MgAl2O4 spinel, vanadium-on-aluminum substitution; r2SCAN; local magnetic moment on the V atom in charge state -1, within its PAW sphere 2.61 μB